crystal & system & functional & remark & binding energy (positive if bound) relative to interstitial F 4.8 Å into the 4H-SiC (Fermi level at mid-gap of 4H-SiC) [eV] & binding energy (positive if bound) relative to interstitial F 4.8 Å into the 4H-SiC (Fermi level at the CBM of 4H-SiC) [eV] \\
\hline
extra F atom at the dangling bond of a Si atom bound to three C atoms in the vicinity of the Al$_2$O$_3$/4H-SiC(0001) interface & 0.9 Å from the Al$_2$O$_3$/4H-SiC(0001) Si-face interface (interface 1), on the 4H-SiC side & r2SCAN & one site in one model; the site was built around H, so may be tight; a lower structure may be missing; includes a wider rearrangement of the stack; not checked against measurements & 6.44 & 4.67 \\